We ran ωB97M-V without VV10//ωB97X-D3(BJ) on gaseous BaF2 (name: barium difluoride) (remark: not checked against measurements) and found that its mean static electronic polarizability is 4.64 Å³.
When the prereaction complex for MoO₂Br₂(g) + Si(NH₂)₃(g) → MoO₂Br(g) + SiBr(NH₂)₃(g) (doublet; second reactant: a molecular model of a K centre, which is a threefold Si with an unpaired electron; surface modeled: silicon nitride) is calculated with PW6B95-D3(BJ)//ωB97X-D3(BJ) (remark: not checked against measurements), the enthalpy at 298 K relative to the separated reactants is -97.0 kJ/mol.
We ran optB88-vdW//rev-vdW-DF2 on SiCl_ads → Cl_ads + Si_ads on the (0001) surface of cobalt (remark: not checked against measurements) and found that its reaction energy (each species adsorbed separately) is -0.08 eV.
We ran ωB97M-V//r2SCAN+rVV10 on the reaction La(acac)2* + F* + Hacac(g) → La(acac)3* + HF(g) at a top La atom (originally bonded to 9 F) on LaF₃(0001) facet (periodic surface cell, 1.33 nm² in area) (remark: not checked against measurements; a state may be metastable) and found that its reaction energy of the ligand's uptake is 0.28 eV.
We ran PBE0-D3(BJ)//ωB97X-D3(BJ) on the gas-phase dissociative ionization e⁻ + SiMe3(Me-amd) → SiMe3 + Me-amd⁺ (rearranged) + 2 e⁻ (Me-amd: N,N'-dimethylacetamidinato) (remark: not checked against measurements) and found that its thermochemical threshold energy at 0 K is 12.08 eV.
When a vacancy on the O sublattice at the 180° ferroelectric domain wall on (010) in polar orthorhombic (Pca2₁) Hf₀.₅Zr₀.₅O₂ (wall retaining the tetragonal pattern and polar-layer alignment, layer-by-layer cation order along [001], q = +2, defect at reduced coordinates (0.25, 0.25, 0.25) of the nonpolar parent structure, 4-fold oxygen site, 53 Å² of wall per defect) is calculated with LDA on r2SCAN+rVV10 geometries (remark: not checked against measurements; uncorrected for its images' field, which can attract the wall), the size of its energy difference between the two domains is 0.077 eV.
When wurtzite AlN with 41.7% Sc on the cation sublattice ((0001) thin film under +1% biaxial strain, one quasirandom Al₂₈Sc₂₀N₄₈ supercell) is calculated with r2SCAN+rVV10 (remark: not checked against measurements), the longitudinal sound speed along c at open circuit is 8.17 km/s.
We ran HSE06 ΔSCF on r2SCAN geometries on a Ga atom (neighbours O at 1.82, 1.87, 1.90, 2.01 and 2.12 Å; nearest metal Zn at 2.84 Å) in amorphous In-Ga-Zn oxide (In:Ga:Zn = 3:1:2) (defect-free, quenched sample 1) (remark: not checked against measurements; a learned potential made the glass) and found that its core-level Ga 2p binding-energy shift (relative to its element's mean in the defect-free film) is 0.04 eV.
When the aqueous equilibrium [CoF3(H2O)2]⁻ + F⁻ ⇌ [CoF4]²⁻ + 2 H2O is calculated with LC-ωPBE-D3(BJ)/SMD//B3LYP-D4 with no outer waters (remark: the same calculation in ωB97M-V/SMD missed its lab check; the method's mean absolute error on like measurements is 8.8 log units), the log10 of the binding constant at 25 °C is 11.0.
We ran r2SCAN ΔSCF on r2SCAN+rVV10 geometries on a Si atom (in F3Si; bonded to 3 F, and to Mo of the surface) of reacted SiF4 (split into F3Si (on Mo) and F (on Mo)) on bare Mo(110) slab (adsorbate coverage of 0.89 per nm²) (remark: its lab check passed, but had no case like this; other products may be lower) and found that its core-level Si 2p3/2 binding energy (from the Fermi level, calibrated to one measured line) is 101.82 eV.
When the ligand transfer Cl* + HCOOH → HCOO* + HCl, which hands HCOO to a top Hf atom (originally bonded to 4 O and 3 Cl) on Cl-covered monoclinic HfO₂(1̄11), 9.2 Cl atoms/nm² (periodic surface cell, 1.31 nm² in area) is calculated with rev-vdW-DF2//r2SCAN+rVV10 (remark: r2SCAN+rVV10 missed its lab check on barriers; a lower path may exist; includes a rearrangement after desorption; includes the strain of a crowded layer), the overall barrier (largest rise from any state to a later one, desorption included) is 1.07 eV.
We ran r2SCAN+rVV10 on the reaction Hf-N + NH3 → Hf-NH2 + H-N of one molecule with one Hf-N bond in amorphous Hf2Si2O5N2 (mean over 3 typical bonds) (remark: barely checked against measurements; a learned potential made the glass; probably about 0.2 eV too low, to judge by coupled cluster on molecules; the search is unsure in glasses with a metal; at some sites the attacked bond doesn't fully break; at some sites a higher saddle may lie on the way; at some sites it includes a lasting rearrangement of the glass) and found that its transition-state energy (relative to the free gas and the empty glass) is 1.79 eV.
When an O atom (bonded to 1 In, 1 Ga and 1 Zn; 2.45 Å from the defect) at interstitial H (charge -1; as H on metal; nearest metals In at 2.0 Å, In at 2.1 Å, In at 2.3 Å, Zn at 2.8 Å and Ga at 3.4 Å) in amorphous In-Ga-Zn-O (In:Ga:Zn = 5:1:3) is calculated with LAK on r2SCAN geometries (remark: such values missed their lab check; a learned potential made the glass; usually not the lowest form at this charge), the quadrupole coupling C_Q of ¹⁷O is 5.08 MHz.
We ran ωB97M-V//ωB97X-D3(BJ) on loss of F⁻ from gaseous BaF₂⁻ to give BaF (remark: not checked against measurements) and found that its dissociation energy at 0 K is 3.21 eV.
We ran r2SCAN+rVV10 on the reaction [C4H7O]* + Ru(tmm)(CO)3 → [C4H7O]Ru(tmm)(CO)2* + CO (Ru(tmm)(CO)3 = tricarbonyl(trimethylenemethane)ruthenium) at a full inhibitor layer of butanal (bound by butanal → C4H7O* + H*; 3.8 per nm²), less one molecule per cell, on clean C54-TiSi₂(001) (1.57 nm² of surface per supercell) (remark: not checked against measurements; a spectator ligand has slipped on or left its metal; the slab has a lower form) and found that its transition-state energy (relative to the separated reactants) is 0.86 eV, its activation barrier (from the adsorbed state) is 1.54 eV and its reaction energy (from the separated reactants to the adsorbed products) is 0.81 eV.
We ran PBEsol ΔSCF on r2SCAN+rVV10 geometries on an N atom (bonded to 2 C and Si) of intact adsorbed SiMe3(NMe2) on (2×2)-O_fcc/Ir(111) at θ_O = 0.25 (adsorbate coverage of 0.98 per nm²) (remark: not checked against measurements; at best metastable, as a reacted form is lower) and found that its core-level N 1s binding-energy shift (relative to N bonded to 2 C and Si in gaseous SiMe3(NMe2), after adding the adsorbate-free surface's work function) is 0.09 eV.
We ran RPBE//rev-vdW-DF2 on the reaction Ta(N(CH3)2)3(NH2)* → Ta(N(CH3)2)3(NH)* + H* on N-terminated ε-TaN(10-11) and found that its activation barrier from the adsorbed reactant is 0.84 eV.
We ran DFT-LDA on 4H hexagonal RbTaO3 (stress-free) (remark: not checked against measurements; the 4H hexagonal cell's phonons weren't tested) and found that its energy relative to the perovskite phase is 429.6 meV per formula unit.
When gaseous Cr(O)HEt (name: ethylhydridooxochromium) is calculated with ωB97M-V//ωB97X-D3(BJ) (remark: not checked against measurements), the adiabatic electron affinity is 1.84 eV.
We ran unimolecular rate theory on ωB97M-V//PBE0-D3(BJ) on gaseous AlH2(CH3) (10 Pa in 100 Pa of N2) (remark: this method missed its lab check on main-group rates) and found that its log10 of the total one-step unimolecular decomposition rate in s⁻¹ (100 °C) is -27.5, its log10 of the total one-step unimolecular decomposition rate in s⁻¹ (200 °C) is -18.9, its log10 of the total one-step unimolecular decomposition rate in s⁻¹ (300 °C) is -13.3, its log10 of the total one-step unimolecular decomposition rate in s⁻¹ (400 °C) is -9.3 and its temperature at which the total one-step unimolecular decomposition rate reaches 0.01 s⁻¹ is 710 °C.
We ran r²SCAN on an interstitial oxygen atom in B3 AlAs (q = -2) and found that its on-site force constant of O (in any direction) is 10.4 eV/Å².
We ran r2SCAN with HSE06 band edges on beryllium-site germanium in wurtzite BeO (space group P6₃mc, hexagonal) (optimal growth conditions for doping, Ge at 0 eV and Be at -3.18 eV on a chemical-potential scale where the pure elements are 0) (remark: an unsure finite-size correction; not checked against measurements) and found that its formation energy with Fermi level at valence band top (charge +2) is -4.70 eV, its formation energy with Fermi level at valence band top (charge -3) is 29.07 eV and its formation energy with Fermi level in mid gap is 4.86 eV.
When the reaction GeH2* → Ge* + H2(g) (elimination from an adsorbed fragment; the group's H leaves with one of its own H atoms) bridging neighbouring atoms of two dimers in one row (Ge and Ge) on clean Ge(001)-(2×1) apart from the reaction site (slab model with a 2.56 nm² lateral cell) is calculated with r2SCAN+rVV10 (remark: not checked against measurements; other bonds change too; the surface rearranged as it relaxed), the reaction energy (to the separated products) is 0.47 eV and the reaction energy (to the adsorbed products, before desorption) is 1.16 eV.
We ran CCSD(T)//PBE0-D3(BJ) on the gas-phase reaction GeMe3(OEt) → GeMe3(OH) + C2H4 (remark: not checked against measurements) and found that its activation enthalpy at 298 K (one step) is 266.1 kJ/mol.
When shear displacement of 1/2[110] across the (001) slip plane in PtAl₂ (space group Fm3̄m, cubic) (cut between adjacent atomic planes with a spacing of 1.48 Å) is calculated with r²SCAN, the slip vector length is 4.176 Å.
When In on Mg's site in MgO (space group Fm-3m) (charge +1, no free-carrier scattering, 1e20 defects/cm³, 300 K, relaxation-time approximation) is calculated with HSE06 (partly with r2SCAN force constants) + T-matrix and Boltzmann transport (remark: the same calculation in r2SCAN missed its lab check on dopants that give free carriers; the defect's scattering is probably a little low), the phonon frequency (below which 50% of the heat is carried) is 6.6 THz and the phonon mean free path (below which 50% of the heat is carried) is 25 nm.
We ran PBEsol on r2SCAN+rVV10 geometries on an unsupported (101) nanosheet comprising 6 cationic layers of t-HfO₂ (P42/nmc) (indexed on a 3.6 × 3.6 × 5.2 Å cell, bare, doped with 1 Y for Hf and 1 interstitial H per 45 Å² cell, dopants in the middle layers) (remark: not checked against measurements; the doped film is only metastable) and found that its solution energy (taking up bixbyite Y2O3 and H2O and giving off monoclinic HfO2) is 0.329 eV per Y and its magnitude of the change on doping in the vacuum-level step is 0.14 eV.
When SiGe (F-43m) with Ga on 6.25% of the Ge sites (1.5×10²¹ cm⁻³) (ordered alloy, periodic array of neutral dopants, at the undoped r2SCAN lattice, no spin-orbit coupling) is calculated with r²SCAN (remark: not checked against measurements), the Fermi level below the valence band edge (undoped host with as many holes in rigid bands) is 0.451 eV and the density of states at the Fermi level (undoped host with as many holes in rigid bands) is 5.5e+21 per eV per cm³.
We ran B2GP-PLYP-D3(BJ)//ωB97X-D3(BJ) on the gas-phase ion-pair formation e⁻ + nPrCHO → CH3CH2CH2CO⁺ + H⁻ + e⁻ (parent molecule: butanal) (remark: not checked against measurements) and found that its thermochemical threshold energy at 0 K is 9.75 eV.
When antipolar orthorhombic (Pbca) Hf0.5Zr0.5O2 with La on 6.25% of the cation sites and F on 3.12% of the anion sites (stress-free, one quasi-random Hf15Zr15La2O62F2 cell) is calculated with r2SCAN+rVV10 (remark: not checked against measurements), the shortest edge of the pseudocubic cell is 5.062 Å, the middle edge of the pseudocubic cell is 5.117 Å and the longest edge of the pseudocubic cell is 5.264 Å.
We ran GGA-PBEsol on silver cluster (n = 6) on a bare TiN(100) substrate (most stable cluster geometry obtained, surface reaction not included) (remark: the same calculation in r2SCAN+rVV10 missed its lab check; a larger cell may hold a lower, longer shape) and found that its binding energy per atom against isolated adatoms (positive if bound) is 0.70 eV, its energy to detach one atom as an isolated adatom is 1.01 eV, its energy per atom relative to the bulk metal is 0.92 eV, its binding energy per atom against free atoms (positive if bound) is 2.17 eV, its energy to split into adsorbed clusters of 4 and 2 atoms is 1.45 eV and its energy to split into adsorbed clusters of 3 and 3 atoms is 1.59 eV.
We ran r2SCAN+rVV10 on the reaction N-AlMeCl* + NH2 → N-AlCl(CH2)* + NH3 (hydrogen abstraction by a radical; following N-H* + AlMe2Cl → N-AlMeCl* + CH4; the grafted Al is bonded to one N and one NH2 of the surface) on AlN(101̄0) terminated by Al–NH₂ and N–H groups (one per surface Al and N, respectively) (simulation box cross-sectional area: 0.93 nm2) and found that its zero-point correction to the activation barrier (from the adsorbed state) is -0.05 eV, its zero-point correction to the transition-state energy (relative to the separated reactants) is -0.01 eV and its zero-point correction to the reaction energy (from the separated reactants to the separated products) is 0.06 eV.